Computed values

formula & system & method & remark & result \\
\hline
asymmetric 33.6° grain boundary (-2 -13 5)/(-3 -3 2) (Σ33) in fcc Ir & - & r2SCAN + Landauer transport & this method missed its lab check & Sharvin-corrected specific resistance 0.686 fΩ m²; average electron reflection coefficient, incident from the (-2 -13 5) grain 58.9 %; average electron reflection coefficient, incident from the (-3 -3 2) grain 56.5 %; area-normalized Landauer conductance 0.8408 ×10¹⁵ S/m² \\
Σ11 (77-1)/(-5-57)[1-10] asymmetric tilt grain boundary in fcc Cu & - & PBEsol + Landauer transport & the same calculation in r2SCAN missed its lab check; a lower structure may exist; may depend on the cell's size & Sharvin-corrected specific resistance 0.185 fΩ m²; average electron reflection coefficient, incident from the (77-1) grain 19.4 %; average electron reflection coefficient, incident from the (-5-57) grain 15.4 %; area-normalized Landauer conductance 0.9439 ×10¹⁵ S/m² \\
fcc Rh(111) / 1 atomic plane of rock-salt TiN(001) / fcc Rh(111) junction & layers named in order from the bottom, domain matching 16:11:16 in surface cells, strain within 1.6%, close-packed rows offset in azimuth by 4° then 4° relative to the preceding layer, one lead twinned relative to the other & PBEsol + Landauer transport & the same calculation in r2SCAN missed its lab check on sharp joins of pure metals; an idealized interface & Sharvin-corrected specific resistance 0.792 fΩ m²; R̄ 63.7 %; area-normalized Landauer conductance 0.8038 ×10¹⁵ S/m² \\
fcc Cu/fcc Ir (111) interface & layers listed bottom to top, 16:13 commensurate supercell, up to 1.6% strain, close-packed directions misaligned by 14° between successive crystals & LAK + Landauer transport & the same calculation in r2SCAN missed its lab check; an idealized interface & Sharvin-corrected specific resistance 0.604 fΩ m²; ⟨R⟩ for electrons impinging from the bottom Cu lead 32.4 %; R̄ (incident from top Ir) 58.5 %; area-normalized Landauer conductance 0.7526 ×10¹⁵ S/m² \\
metal-to-metal interface of fcc Rh(111) with an interfacial B dose of 3.6 × 10¹⁴ at/cm² & layers listed bottom to top, parallel close-packed rows, the two electrodes aligned & r2SCAN + Landauer transport & this method missed its lab check on sharp joins of pure metals; an idealized interface; it has moments that may be an artifact & Sharvin-corrected specific resistance 0.129 fΩ m²; R̄ 21.9 %; area-normalized Landauer conductance 1.697 ×10¹⁵ S/m² \\
asymmetric 41.0° grain boundary (1 -11 7)/(3 -3 1) (Σ57) in fluorite NiSi2 & - & r2SCAN + Landauer transport & this method missed its lab check on pure metals' clean boundaries & Sharvin-corrected specific resistance 3.70 fΩ m²; average electron reflection coefficient, incident from the (1 -11 7) grain 66.6 %; average electron reflection coefficient, incident from the (3 -3 1) grain 67.4 %; area-normalized Landauer conductance 0.1809 ×10¹⁵ S/m² \\
Σ7 (21-30)[0001] symmetric tilt grain boundary in hcp Os & - & PBEsol+SOC + Landauer transport & the same calculation in r2SCAN missed its lab check & Sharvin-corrected specific resistance 1.55 fΩ m²; R̄ 63.2 %; area-normalized Landauer conductance 0.4068 ×10¹⁵ S/m² \\
CsCl-type RuAl(110) / 7.9 N atoms nm⁻² / CsCl-type RuAl(110) & bottom-to-top order, close-packed directions parallel & LAK + Landauer transport & the same calculation in r2SCAN missed its lab check on sharp joins of pure metals; an idealized interface; a lower structure may exist & Sharvin-corrected specific resistance 1.78 fΩ m²; R̄ 70.6 %; area-normalized Landauer conductance 0.3979 ×10¹⁵ S/m² \\
Σ41 (910)[001] symmetric tilt grain boundary in bcc W & - & r2SCAN + Landauer transport & this method missed its lab check; may not be converged & Sharvin-corrected specific resistance 0.564 fΩ m²; R̄ 33.3 %; area-normalized Landauer conductance 0.5898 ×10¹⁵ S/m² \\
(21-33) twinning boundary in Re (hcp) & - & LAK + Landauer transport & the same calculation in r2SCAN missed its lab check & Sharvin-corrected specific resistance 1.15 fΩ m²; R̄ 56.8 %; area-normalized Landauer conductance 0.4941 ×10¹⁵ S/m² \\
the (1 1 -2 11)[1-100] symmetric tilt grain boundary in hcp Ru & - & LAK + Landauer transport & the same calculation in r2SCAN missed its lab check & Sharvin-corrected specific resistance 0.707 fΩ m²; R̄ 55.1 %; area-normalized Landauer conductance 0.7797 ×10¹⁵ S/m² \\
Σ59 (7-13)[11-2] symmetric tilt grain boundary in fluorite CoSi2 & - & PBEsol + Landauer transport & the same calculation in r2SCAN missed its lab check on pure metals' clean boundaries; a lower structure may exist & Sharvin-corrected specific resistance 1.96 fΩ m²; R̄ 61.3 %; area-normalized Landauer conductance 0.3130 ×10¹⁵ S/m² \\
the fcc Rh(111) / 4 atomic planes of Mo2N (fcc metal with ordered N in half of its octahedral holes)(001) / fcc Rh(111) junction & listed from the bottom up, matched at 15:5:15 surface cells, strained by up to 2.5%, each crystal's close-packed rows turned from the last one's by 4° then 4°, the two leads twinned & PBEsol + Landauer transport & the same calculation in r2SCAN missed its lab check on sharp joins of pure metals; an idealized interface & Sharvin-corrected specific resistance 2.20 fΩ m²; R̄ 83.1 %; area-normalized Landauer conductance 0.3779 ×10¹⁵ S/m² \\
Σ = 3 (22-1)_1/(001)_2 asymmetrical [1-10] tilt boundary in b.c.c. tantalum & - & PBEsol + Landauer transport & the same calculation in r2SCAN missed its lab check & Sharvin-corrected specific resistance 0.532 fΩ m²; average electron reflection coefficient, incident from the (22-1) grain 47.8 %; average electron reflection coefficient, incident from the (001) grain 49.6 %; area-normalized Landauer conductance 0.9157 ×10¹⁵ S/m² \\
Σ37 (750)[001] symmetric tilt grain boundary in fcc Al & - & r2SCAN + Landauer transport & this method missed its lab check & Sharvin-corrected specific resistance 0.378 fΩ m²; R̄ 34.3 %; area-normalized Landauer conductance 0.9071 ×10¹⁵ S/m² \\
L12 Al3Sc(111) / one sheet of graphene / L12 Al3Sc(111) junction & listed from the bottom up, matched at 3:16:3 surface cells, strained by up to 0.9%, each crystal's close-packed rows turned from the last one's by 30° then 30°, the two leads aligned, taking the sheet's zigzag rows & r2SCAN + Landauer transport & this method missed its lab check on sharp joins of pure metals; an idealized interface & Sharvin-corrected specific resistance 30.2 fΩ m²; R̄ 94.3 %; area-normalized Landauer conductance 0.03127 ×10¹⁵ S/m² \\